{"compound": "NiO(EtCp) adsorbed on Ni(111)", "method": "rev-vdW-DF2", "remark": "this method missed its lab check", "formation energy (against Ni(s), CH4(g), H2O(g) and H2(g)) [eV]": 6.25}
{"compound": "HfI₂ adsorbate on the Si termination of HfSi(210) (axis convention b < c < a)", "method": "optB88-vdW//rev-vdW-DF2", "remark": "the same calculation in rev-vdW-DF2 missed its lab check", "formation energy (against Hf(s), HI(g) and H2(g)) [eV]": -4.25}